Computed values

1. BeB2C2 (Pmmn): DFT-HSE06 calculated min. direct gap 1.68 eV
2. MgSb2Te4 (R-3m): DFT-HSE06 calculated min. direct gap 1.06 eV, mass density 5.72 g/cm3, energy above the convex hull of competing phases 23 meV atom⁻¹
3. AlSr2SbO6 (Fm-3m): DFT-HSE06 calculated min. direct gap 4.24 eV, calculated energy gap including spin-orbit interaction 4.24 eV, mass density 5.97 g/cm3, energy above the convex hull of competing phases -3 meV atom⁻¹
4. indium tin telluride (InSnTe) (R-3m): DFT-r2SCAN calculated min. direct gap 0.13 eV